Computed values

- rhombohedral In2S2Se (R-3m): LDA calculated min. direct gap 0.583 eV
- WC-type ZrSe (11-20), 15.9 Å thick film: HSE06 calculated min. direct gap 0.281 eV
- trigonal SrMg2F6 (P-31m): r2SCAN calculated min. direct gap 8.045 eV
- monoclinic FrCdI3 (001) (C2/m), 12.2 Å thick film: HSE06 calculated min. direct gap 4.124 eV
- Sr2NF, (001) film, about 13 Å thick, with Br for the outermost F: HSE06 calculated min. direct gap 2.110 eV
- RbNaTlBi, (11-20) film, about 11 Å thick (on the ordered crystal's own axes), with In for the outermost Na: PBEsol calculated min. direct gap 0.420 eV
- rhombohedral NaZr2AsTe2 (11-20) (R-3m), 4.0 Å thick film: rMS-RPBEl (remark: doubtful: the gap is so narrow that the bands may be crossed or inverted) calculated min. direct gap 0.052 eV
- orthorhombic Ba2SeTe (Pmmn): GW (G₀W₀@PBE) calculated min. direct gap 2.598 eV
- MgPb3S3Se (Cm), (010) surface, 4.1 Å film: HSE06 calculated min. direct gap 2.919 eV
- orthorhombic NaCN4H3O (Pmma): HSE06+D3 calculated min. direct gap 6.266 eV
- monoclinic Bi2Te2Se (P2_1/m): TM calculated min. direct gap 0.621 eV [measured: Bi2Te2Se (R-3m): band gap = 0.29 eV (maximum of Bi2Te3-Bi2Se3 solid solutions, near this composition)]
- trigonal Cd5ZnTe6 (10-10) (P31m), 13.6 Å thick film: HSE06 calculated min. direct gap 2.175 eV
- monoclinic Ge2SnF8 (C2/m): HSE06 calculated min. direct gap 4.787 eV, harmonic mean of the directional hole effective masses 1.851 m_0
- monoclinic Nb2Te3 (010) (C2/m), 3.6 Å thick film: HSE06 calculated min. direct gap 0.714 eV
- orthorhombic InBr2 (001) (Pnna), 15.5 Å thick film: HISS calculated min. direct gap 3.943 eV
- Hf3N4 (R-3m), (11-20) surface, 5.1 Å film: PBEsol calculated min. direct gap 0.526 eV [measured: bulk Hf3N4 (cubic (c-Hf3N4), I-43d): band gap = 1.8 eV]